Simulation summary

Within hybrid DFT (HSE06), Sn4BiTe5 (space group No. 166) is found to have an electronic density of states near the Fermi level (within about 0.4 eV) of 0.409 states/eV per atom.

Within hybrid DFT (HSE06), Zr3Nb2CN4 (space group Cm) is found to have an electronic density of states near the Fermi level (within about 0.4 eV) of 0.294 states/eV per atom.

Within hybrid DFT (HSE06), Zr3Ta2Ti3Si8 (space group No. 6) is found to have an electronic density of states near the Fermi level (within about 0.4 eV) of 0.385 states/eV per atom.

Within DFT (LDA), Y6CoCu5 (space group No. 71) is found to have an electronic density of states near the Fermi level (within about 0.4 eV) of 0.737 states/eV per atom.

Within DFT (PBEsol), a Sb_Si center (8-fold site) in CaNi4Si6 (space group No. 121) (1 in every 18 substituted) is found to have an electronic density of states near the Fermi level (within about 0.4 eV) of 0.375 states/eV per atom.

Within DFT (LDA), a Sb_Ge center in V4GeSe8 (space group No. 216) (1 in every 4 substituted) (remark: doubtful: the result may owe much to the strain of another method's geometry) is found to have an electronic density of states near the Fermi level (within about 0.4 eV) of 0.545 states/eV per atom, a spin polarization ratio near the Fermi energy of 37.11 %, a total magnetic moment per cell of 25.9 μ_B and a maximum spin magnetic moment on a single atom of 2.049 μ_B.

Pt3Cu (space group C2/m) was studied in DFT (r2SCAN), where its electronic density of states near the Fermi level (within about 0.4 eV) equals 1.023 states/eV per atom.

A W_Ta center in TaNbNi2Al4 (space group No. 8) (1 in every 4 substituted) was studied in DFT (r2SCAN), where its electronic density of states near the Fermi level (within about 0.4 eV) equals 0.670 states/eV per atom.